DFT results

Task: estimate the LAK result for F substituting for O in a TiN(001)/monoclinic HfO$_2$(010)/TiN(001) stack (in monoclinic HfO$_2$, 4.4 Å from the outermost electrode layer at interface 1, site with 3 Hf nearest neighbours, areal density 9.4×10¹³ cm⁻²) (remark: one site in one model; includes another atom's leaving its site; includes a wider rearrangement of the stack; not checked against measurements).
Answer: E$_{form}$ (E$_F$ = electrode Fermi level, μ referenced to molecular F$_2$ and O$_2$) -2.16 eV